Simulation summary

According to r²SCAN+rVV10, orthorhombic lanthanum nickel dicarbide (No. 38) has a DOS near EF (about ±0.4 eV) of 0.414 states/eV per atom. At the PBE level, cubic elemental silver (No. 225) (remark: doubtful) shows a DOS near EF (about ±0.4 eV) of 0.262 states/eV per atom. At the PBE level, monoclinic Hf3ZrC2N2 (No. 6) shows a DOS near EF (about ±0.4 eV) of 0.234 states/eV per atom. At the AM05 level, orthorhombic FeNiB2 (No. 31) shows a DOS near EF (about ±0.4 eV) of 0.485 states/eV per atom. According to PBE, orthorhombic Y2HfTiC8 (No. 47) (2 + 2 superlattice) has a DOS near EF (about ±0.4 eV) of 0.233 states/eV per atom. At the PBEsol level, tetragonal Ba2TaSnO6 (No. 123) shows a DOS near EF (about ±0.4 eV) of 0.174 states/eV per atom. According to PBE, monoclinic Pd2SnPtTe4 (No. 6) (1 + 1 superlattice) has a DOS near EF (about ±0.4 eV) of 0.514 states/eV per atom. At the PBE level, hexagonal TiMoSe4 (No. 187) shows a DOS near EF (about ±0.4 eV) of 0.290 states/eV per atom.